beta-sulfuric anhydride (space group P2_1/c), ion: H, by: interstitial, directions: 3; a learned potential (on structures that it relaxed and DFT didn't); MLIP hydrogen interstitial migration energy for three-dimensional diffusion 0.23 eV
orthorhombic sodium tantalum oxide (space group Pnma), ion: H, by: interstitial, directions: 3; a learned potential (on structures that it relaxed and DFT didn't); MLIP hydrogen interstitial migration energy for three-dimensional diffusion 0.80 eV